Calculated properties

Formula	Symmetry	Theory	Remark	Total energy with respect to the I-42m-ordered phase [meV per atom]
YLu3Cu4C4	Amm2, No. 38	GAM	doubtful: it includes the strain energy of another functional's geometry	0.274